{"formula": "ScCuS₂", "sg": "P3m1", "case": "(112̄0) slab, d_slab = 9.4 Å", "xc": "PBE", "mean distance to the nearest neighbour [Å]": 2.330, "distance between the film's outermost nuclei [Å]": 7.767, "shortest distance between two atoms [Å]": 2.229}
{"formula": "LaYO₂I₂", "sg": "Imma", "case": "2D sheet, 2-layer slab", "xc": "r2SCAN+D3(BJ)", "electron affinity [eV]": 2.59}
{"formula": "GaAl₅N₆", "sg": "Cm", "case": "neutral Vac_N (site 4 of 6), 24-atom simulation cell", "xc": "SCAN", "remark": "doubtful", "net spin moment of the cell [μB]": 0.125, "largest spin moment on one atom [μB]": 0.036}
{"formula": "CaMg₄O₅", "sg": "R3̄m", "xc": "MACE-MPA-0+D3(BJ) (machine-learned potential)", "shear modulus (Hill average) [GPa]": 110.2, "Young's modulus (Hill average) [GPa]": 265.9, "elastic constant C11 [GPa]": 294.6, "elastic constant C12 [GPa]": 84.33, "elastic constant C13 [GPa]": 67.75, "elastic constant C33 [GPa]": 328.1}
{"formula": "Zn₄TeSe₃", "sg": "R3m", "case": "neutral Vac_Se (site 2 of 3), 32-atom simulation cell", "xc": "PBEsol", "mean outward shift of the defect site's first shell of neighbours [Å]": -0.089, "largest shift of a host atom [Å]": 0.767}
{"formula": "W2S3Se", "sg": "P3m1", "case": "neutral H interstitial, 24-atom cell, from the pure elements", "xc": "PBE+D3(BJ)", "formation energy [eV]": 1.31}
{"formula": "L12 TaCo3", "sg": "Pm-3m", "case": "(111) surface, 4.1 Å film", "xc": "MACE-MPA-0 (machine-learned potential)", "surface energy [J/m²]": 2.52}
{"formula": "GaAl5N3As3", "sg": "P3m1", "case": "neutral Al-on-As antisite (next to 1 Al and 3 Ga), 48-atom cell, from the pure elements", "xc": "r2SCAN", "formation energy [eV]": 1.81}